## clean TiN(100), surface N atom (bonded to 5 Ti, and to Ta of the adsorbate; 0.1 Å above the adsorbate-free surface's top heavy atom) beside the adsorbed product of the step Ta(NtBu)(NEt2)3 → Ta(NtBu)(NEt2)2* + NEt2*, adsorbate coverage of 0.86 per nm²
PBEsol ΔSCF on r2SCAN+rVV10 geometries results
remark: its lab check passed, but had no case like this; the product may have lower forms
N 1s binding energy (referenced to the Fermi level, calibrated to one measured line): 397.94 eV
nitrogen 1s core-electron binding energy shift (ΔCEBE) from the same level in the substrate: 0.51 eV

## β-Si3N4 (0001) with surface densities of 6.0 nm⁻² for NH2 and 6.0 nm⁻² for NH, N atom (in a molecule with no bond to the surface; bonded to 2 C and Zr; accepting an H bond from N; one of 3 alike) of intact adsorbed ZrCp(NMe2)3, adsorbate coverage of 0.67 per nm²
r2SCAN ΔSCF on r2SCAN+rVV10 geometries results
remark: its lab check passed, but had no case like this
BE(N 1s) relative to E_vac of the surface prior to adsorption (single-line experimental calibration): 402.24 eV
nitrogen 1s core-electron binding energy shift (ΔCEBE) from the same level in the substrate: 1.82 eV
N 1s XPS shift due to initial-state effects, measured from the substrate's own peak: 1.62 eV
final-state term of ΔE_B(N 1s) relative to the substrate peak: 0.20 eV